When the neutral V(Ge) defect in Co2FeGe2 (Pmma) (Wyckoff position 2f at (0.25, 0.5, 0.8), in the Ge-rich limit) is calculated with DFT (r2SCAN) (remark: ends as Co on Ge's site beside a vacancy of Co), the formation energy before geometry optimization is 2.49 eV and the total moment difference (final − initial) is 4.4 Bohr magnetons.
We ran DFT (r2SCAN) on the neutral V(Pr) defect in ZnNiPr (P-62m) (Pr-rich limit) and found that its formation energy before geometry optimization is 3.47 eV and its change in total magnetic moment excluding 4f moments is 0.0 Bohr magnetons.
We ran r2SCAN+rVV10 on the neutral V(Cd) defect in wurtzite CdSe (Cd-rich limit) and found that its formation energy before geometry optimization is 4.13 eV and its total moment difference (final − initial) is 0.0 Bohr magnetons.
When the neutral V(Sr) defect in RhNiSr3O6 (R-3c) (Sr-rich limit) is calculated with r2SCAN+U, the formation energy before geometry optimization is 7.77 eV and the total moment difference (final − initial) is -2 Bohr magnetons.
When the neutral V(Mo) defect in AuCd-type PtMo (Mo-rich limit) is calculated with DFT (r2SCAN), the formation energy before geometry optimization is 1.91 eV and the total moment difference (final − initial) is 0.0 Bohr magnetons.
When a neutral Ga vacancy in Mn4GaGeC2 (P-6m2) (Ga-rich) is calculated with DFT (r2SCAN), the formation energy before geometry optimization is 2.00 eV and the total moment difference (final − initial) is 0.5 Bohr magnetons.
We ran DFT (r2SCAN) on the neutral V(Ca) defect in Pd5CaP2 (Immm) (Ca-rich limit) and found that its formation energy before geometry optimization is 3.68 eV and its total moment difference (final − initial) is 0.0 Bohr magnetons.
We ran DFT (r2SCAN) on the neutral V(Zn) defect in ordered ZnSe0.75S0.25 (P-43m) (Zn-rich limit) and found that its formation energy before geometry optimization is 4.05 eV.